Computed values

DFT-PBEsol gives Pca2₁ ZrO2 with 3.12% Mg on cation sites, compensated by vacancies on 1.56% of O sites ((111) layer, 0% biaxial strain, one quasi-random Zr31MgO63 structure, lowest polarization-inversion path found with no constraint on the path, 32 formula units) (remark: not checked against measurements; its saddle is one of uniform reversal) an activation barrier for ferroelectric switching of 28.0 meV per formula unit.

HSE06 on r²SCAN+rVV10 geometries gives neodymium-doped wurtzite AlN (8.33% of cation sites) (σ = 0, Al44Nd4N48 SQS (one configuration), lowest path found for P reversal of 48 f.u., no constraint on the path) (remark: not checked against measurements) an activation barrier for ferroelectric switching of 60.3 meV per formula unit.